First-principles data

Q: What does PET-OMat-S (machine-learned potential) give for Ba₂NiAgAs₂ (barium nickel silver arsenide) (P6̄m2) (remark: without LO-TO splitting)?
A: The highest optical phonon frequency at Γ is 196 cm-1.